| Crystal | Space group | Theory | Result |
|---|---|---|---|
| orthorhombic Rb2K2SeS | Pmn21, #31 | HSE12s | isotropic aggregate V_P 3.282 km s⁻¹; polycrystalline transverse sound velocity 1.805 km s⁻¹; θ_D from the mean sound velocity 184.0 K |
| trigonal Sb2GaN2As | P3m1, #156 | DFT-HSE06 | theoretical smallest direct gap 1.132 eV; isotropic shear modulus μ (Hill approximation) 23.65 GPa; E_VRH 64.77 GPa; elastic modulus C11 128.1 GPa; elastic modulus C12 114.5 GPa; elastic modulus C13 33.26 GPa |